Calculated properties

Calculations on LaNi₄Ga₆ [P6̄m2] with SevenNet-0 (machine-learned potential) yield a G_VRH of 26.97 GPa, a Young's modulus E in the Hill approximation of 75.14 GPa, a c11 of 150.1 GPa, a c12 of 99.76 GPa, a c13 of 99.52 GPa and a c33 of 154.4 GPa.